First-principles data

With r2SCAN ΔSCF on r2SCAN+rVV10 geometries, we obtain for an O atom (in a molecule with no bond to the surface; bonded to C and Si; one of 3 alike) of intact adsorbed SiPh(OMe)3 on a-SiO₂ (4.1 Si-CH₃/nm²) (adsorbed at a surface density of 0.69 × 10¹⁴ per cm²) (remark: its lab check passed, but had no case like this; one small patch, and a learned potential made the glass) a core-level O 1s binding energy (from the vacuum level of the adsorbate-free surface, calibrated to one measured line) of 537.02 eV, a core-level O 1s binding-energy shift (relative to the substrate's own line) of -0.32 eV, an initial-state part of the O 1s shift (relative to the substrate's own line) of -0.46 eV and a final-state (screening) part of the O 1s shift (relative to the substrate's own line) of 0.14 eV.
Calculations on a surface O atom (bonded to 3 Hf, and to Hf of the adsorbate; 1.0 Å below the adsorbate-free surface's top heavy atom) beside the adsorbed product of the step (O)2Hf(C5H5)(NMe2)* + H2O → (O)2Hf(C5H5)(OH)* + HNMe2 (earlier: HfCp(NMe2)3 binds at O-H and loses NMe2 as HNMe2, then the grafted group loses NMe2 as HNMe2 to another O-H) on hydroxylated monoclinic HfO2(-111), with 2.3 terminal OH and 2.3 bridging OH per nm² (coverage 0.76 per nm²) with PBEsol ΔSCF on r2SCAN+rVV10 geometries (remark: its lab check passed, but had no case like this; the product may have lower forms) yield a core-level O 1s binding energy (from the vacuum level of the adsorbate-free surface, calibrated to one measured line) of 535.52 eV and a core-level O 1s binding-energy shift (relative to the substrate's own line) of 0.17 eV.